Simulation summary

Within PET-MAD (a learned potential), a (10-14) grain boundary in Ru with its roomy atom taken out is found to have an energy of segregation per defect of -0.203 eV, a specific grain-boundary energy of 2.72 J/m^2 and a grain boundary excess volume of 0.686 angstrom.
the vacancy-containing Σ3(112) Mo grain boundary (large-volume atomic site vacant, 2-fold supercell) was studied in LDA (CP2K, on a learned potential's structure), where its area-specific resistance equals 0.87 fΩ m².